The etch step (*Si)2(*SiF)Si• + PF5(g) → (*Si)2(*SiF)SiF + PF4(g) (the dangling bond taking F from PF5) on Si(100)-(2×1) slab fully F-capped at the dimers, one F per dimer atom (1.18 nm² slab cell) was studied in rev-vdW-DF2//r2SCAN+rVV10 (remark: not checked against measurements; the path was followed in a higher electronic state), where its reactant adsorption energy before reaction (negative means binding) equals -0.25 eV.

Within r2SCAN+rVV10, the reaction Si2H6(g) → Si2H5* + H* (dissociative adsorption; Si2H5 goes to the Ge atom and H to the Si atom) at neighbouring atoms of two dimers in one row (bare Si and bare Ge) on unpassivated, adsorbate-free Si(001) surface, 2×1 (in-plane supercell area 2.36 nm²) (remark: not checked against measurements) is found to have a reactant adsorption energy (negative if bound) of -0.62 eV.

Within RPBE//r2SCAN+rVV10, the reaction O-H* + Sn(NMe2)4 → O-Sn(NMe2)3* + HNMe2 (first ligand exchange) on silanol-terminated SiO$_2$(101) in the α-cristobalite structure, α$_{OH}$ = 4.9 OH/nm² (single silanols only) (in-plane supercell area 1.63 nm²) (remark: not checked against measurements) is found to have a reactant adsorption energy (negative if bound) of 0.04 eV, an overall reaction energy, from separated reactants to separated products of -0.74 eV, an energy of reaction from isolated reactants to adsorbed products, before any product desorbs of -0.25 eV and a product desorption energy of -0.49 eV.